First-principles data

According to r2SCAN (Freysoldt), fourfold vacancy in polar HfO2 at Δμ(O) = −4 eV (remark: Fermi level 2 eV below the conduction edge) has a formation energy of 2.42 eV. At the DFT-HSE06 level, F on a threefold site in ZrO2 (Δμ(O) = −1.6 eV) (remark: Fermi level 2 eV below the conduction edge) shows a formation energy of 0.262 eV.